the Hf3O (11-20) surface (#182) (11.0 Å film) was studied in HISS, where its calculated band gap Eg equals 0.00 eV.
Within PBEsol+D3(BJ), Cs2Na2Tl2BiSb (#6) is found to have a calculated band gap Eg of 0.34 eV.
the VMoC (11-20) surface (#156) (5.9 Å film) was studied in r²SCAN, where its calculated band gap Eg equals 0.00 eV. As measured, bulk VMoC (hexagonal) has a band gap of 0 eV (a metal, no gap).
the Ti4TaMn (010) surface (#12) (4.4 Å film) was studied in r²SCAN, where its calculated band gap Eg equals 0.00 eV.